Computed values

| formula | case | theory | remark | result |
|---|---|---|---|---|
| low-density amorphous InGaZnO₄ (5.53 g/cm³) with one O atom replaced by N | Fermi level at Ec, reference states 1/2 N₂ and 1/2 O₂, first shell of the O site before defect formation: Ga 1.90 Å, Zn 2.02 Å, In 2.11 Å, Zn 2.12 Å | DD-PBE0 | a learned potential made the glass; not checked against measurements, and a related check on crystals missed; a single hole may be bound too weakly; one site in one model | formation energy (charge 0) 4.99 eV |
| interstitial O in a non-crystalline In-Ga-Zn mixed oxide (In:Ga:Zn = 3:1:1 by moles of metal) | at a site where it rests at charge 0 as a peroxide ion, with O bonded to Zn at 2.00 Å, In at 2.19 Å, In at 2.21 Å, and O bonded to In at 2.33 Å, In at 2.42 Å, Zn at 2.50 Å, In at 2.55 Å, Fermi level at the conduction band minimum, against ½O2 | HISS | a learned potential made the glass; not checked against measurements, and a related check on crystals missed; one site in one model | formation energy (charge 0) 0.96 eV; formation energy (charge -2) -1.64 eV |
| missing O atom near the interface of amorphous Al₂O₃ with amorphous InGaZnO₄ | depth 3.8 Å in a-InGaZnO₄ from interface 1, site with 3 Ga bonds, Fermi level at the a-InGaZnO₄ valence-band maximum, referenced to O₂ molecules | hybrid DFT (HSE06) | one site in one model; not checked against measurements | formation energy (charge 0) 4.35 eV |
| Mo(cyclo[CCHCHCHCHCH]) adsorbed on Si-terminated Mo3Si(110) | - | optB88-vdW//rev-vdW-DF2 | the same calculation in rev-vdW-DF2 missed its lab check | formation energy (against Mo(s), CH4(g) and H2(g)) 5.86 eV |
| Ir(hfac) adsorbed on Ir(211) | hfac: hexafluoroacetylacetonate | RPBE//rev-vdW-DF2 | the same calculation in rev-vdW-DF2 missed its lab check | formation energy (against Ir(s), H2O(g), CH4(g), HF(g) and H2(g)) 11.24 eV |
| N occupying the oxygen site in amorphous 2:2:1 In-Ga-Zn oxide | O site with bonds to Ga (1.86, 1.92 Å) and In (2.17 Å) before defect formation, εF at the CBM, μ = ½E(N₂) and ½E(O₂) | DD-PBE0 | a learned potential made the glass; not checked against measurements, and a related check on crystals missed; a single hole may be bound too weakly; one site in one model | formation energy (charge 0) 4.62 eV |
| Ti(N(CH₃)₂)Cl₂ adsorbed on a (110)-oriented, aluminum-terminated Al₃Ti substrate | - | r²SCAN+rVV10//rev-vdW-DF2 | the same calculation in rev-vdW-DF2 missed its lab check | formation energy (against Ti(s), CH4(g), NH3(g), HCl(g) and H2(g)) -3.07 eV |
| CH₃NCH* on Al-terminated Al₃Ta(110) | - | rev-vdW-DF2 | this method missed its lab check | formation energy (against CH4(g), NH3(g) and H2(g)) 2.07 eV |
| one H substituting for O in amorphous In-Ga-Zn oxide (In:Ga:Zn = 2:1:2) | site-averaged, EF at the CBM, relative to ½O₂ and ½H₂ | DD-PBE0 | a learned potential made the glass; not checked against measurements; some of its traps are shallow in r2SCAN, and may ionise in a larger cell | formation energy (charge -1) 4.26 eV |
| Rh(CH₃C(O)CHC(CH₂)O)(CO)₂ on Rh(111) | - | optB88-vdW//rev-vdW-DF2 | the same calculation in rev-vdW-DF2 missed its lab check | formation energy (against Rh(s), CH4(g), H2O(g) and H2(g)) 6.17 eV |
| NiCp adsorbed on Al/Ni-terminated NiAl(110) precovered with 3.2 I per nm² | slab cell with a surface area of 0.94 nm² | RPBE//rev-vdW-DF2 | the same calculation in rev-vdW-DF2 missed its lab check on clean surfaces | formation energy (against Ni(s), CH4(g) and H2(g)) 6.22 eV; change in adsorption energy from the clean surface (positive if weaker) 0.06 eV |
| SiF adsorbed on Ni-terminated δ-Ni₂Si(100) (axes b < a < c) | - | r²SCAN+rVV10//rev-vdW-DF2 | the same calculation in rev-vdW-DF2 missed its lab check | formation energy (against HF(g), SiH4(g) and H2(g)) -1.96 eV |
| cyclo[CH(SiI)CHCHCHCH](ads) on TaSi₂(101̄2), Si-terminated | - | r²SCAN+rVV10//rev-vdW-DF2 | the same calculation in rev-vdW-DF2 missed its lab check | formation energy (against HI(g), SiH4(g), CH4(g) and H2(g)) 4.21 eV |
| Cl_i defect in amorphous In-Zn oxide, cation ratio In:Zn = 2:1 | at a site where it rests at charge -1 as a chloride ion, with Cl bonded to Zn at 2.41 Å, Zn at 2.56 Å, In at 2.70 Å, In at 2.72 Å, In at 2.97 Å, Fermi level at the conduction band minimum, against ½Cl2 | HSE06 (relaxed in HSE06) | a learned potential made the glass; not checked against measurements; one site in one model | formation energy (charge -1) -0.17 eV |
| SiF(ads) on TiSi₂(111) (C54 phase, Si termination) with a precoverage of 8.8 Si/nm² | slab cell with a surface area of 1.36 nm² | r²SCAN+rVV10//rev-vdW-DF2 | the same calculation in rev-vdW-DF2 missed its lab check on clean surfaces | formation energy (against HF(g), SiH4(g) and H2(g)) -0.88 eV |
| F occupying the oxygen site in amorphous 3:2:1 In-Ga-Zn oxide | threefold O site in the pristine host with Ga at 1.84 Å and In at 2.08 and 2.11 Å, EF = EC, ½F₂ and ½O₂ as references | HSE06 (relaxed in HSE06) | a learned potential made the glass; not checked against measurements; one site in one model | formation energy (charge +1) -1.07 eV |